crystal	space group	case	method	remark	result
orthorhombic ZnSiN2	Pna21	+3.6% shear strain between [100] and [010]	MACE-MPA-0 (machine-learned potential)	-	energy relative to the unstrained cell 5.260 meV/atom; shear stress 4.405 GPa
NaScPb2O6	R3	-	TASK	-	calculated smallest direct gap 1.686 eV
La5Ga4	No. 12	-	HSE06	doubtful: it includes the strain energy of another functional's geometry	energy of formation -0.61 eV/atom
Mg2La2Sb2As	No. 139	-	MACE-MPA-0 (machine-learned potential)	-	bulk modulus 52 GPa
Zn2AuGaSe4	No. 38	-	vdW-DF-C09	-	energy of formation -0.32 eV/atom
MnAg3	Pm-3m	-	PBEsol	not the ground state	lowest optical phonon at the zone centre (negative if imaginary) 107.2 cm⁻¹
In2Ga2Te3Se3	No. 8	-	r²SCAN+D3(BJ)	-	calculated band gap 0.70 eV
Ti2Cu3	No. 139	+2.25% shear strain between [001] and [100]	HISS	-	calculated band gap 0.00 eV